Calculations on Sr2Au3Sn6 [P-62m] with DFT (r2SCAN) yield an average Bader charge of Sr of 1.43 e, an average Bader charge of Au of -1.14 e and an average Bader charge of Sn of 0.09 e.

Calculations on ordered Mg₀.₅Zn₀.₅Ga [P4/mmm, tetragonal] with DFT (r2SCAN) yield an average Bader charge of Mg of 1.59 e, an average Bader charge of Zn of -0.37 e and an average Bader charge of Ga of -0.61 e.

With DFT (r2SCAN), we obtain for the copper nickel manganese selenide CuNiMnSe₄ [Imma, orthorhombic] an average Bader charge of Cu of 0.47 e, an average Bader charge of Ni of 0.62 e, an average Bader charge of Mn of 1.17 e and an average Bader charge of Se of -0.56 e.

Calculations on Tl₂HCl₃ [P1̄, triclinic] with r²SCAN+rVV10 yield an average Bader charge of Tl of 0.75 e, an average Bader charge of H of 0.40 e and an average Bader charge of Cl of -0.63 e.